Calculated properties

| formula | symmetry | system | functional | remark | result |
|---|---|---|---|---|---|
| amorphous InGaZnO4 surface model (OH coverage = 6.9 nm⁻²) | - | band of the In-O stretch of OH bonded to Al and In (mixed with the bend of OH bonded to Al and In; the lower in wavenumber of 2 such; one mode per cell) at the reacting site before the step O-H* + O-AlMe2* → (O)2AlMe* + CH4 (earlier: AlMe3 monomer binds at O-H and loses Me as CH4), 1.2 nm² cell | rev-vdW-DF2 | such values missed their lab check in r2SCAN+rVV10; one small patch, and a learned potential made the glass; less sure, as it couples to atoms that were held | harmonic wavenumber 348 cm-1 |
| α-cristobalite SiO2(101) with 4.9 single silanols per nm² | - | band of the scissor of CH2 bonded to two C (one mode per cell) at the reacting site before the step O-Ru(EtCp)* + N2H4 → O-Ru(NHNH2)* + EtCpH (earlier: Ru(EtCp)(dmpd) binds at O-H and loses dmpd as Hdmpd; dmpd = 2,4-dimethylpentadienyl), 1.6 nm² cell | DFT-PBEsol | such values missed their lab check in r2SCAN+rVV10; another conformer than in r2SCAN+rVV10 | harmonic wavenumber 1395 cm-1 |
| (0001) surface of β-Si3N4 bearing 6.0 NH2 and 6.0 NH per square nanometer | - | band of the bend of NH bonded to two Si (the higher in wavenumber of 2 such; 3 modes per cell) at the reacting site before the step N-H* + HfI4 → N-HfI3* + HI, 1.5 nm² cell | DFT-PBEsol | such values missed their lab check in r2SCAN+rVV10 | harmonic wavenumber (intensity-weighted mean) 1192 cm-1 |
| HfZrO4 | Pc | C on O's site next to Ga on Hf's site, polar orthorhombic phase, Hf and Zr in alternate (001) planes, charge +1, at a 4-fold site of O, C1 symmetry, local vibrational mode: the highest of 2 | HSE06 at r2SCAN's lattice | its lab check passed, but had no case like this | harmonic wavenumber 978 cm-1 |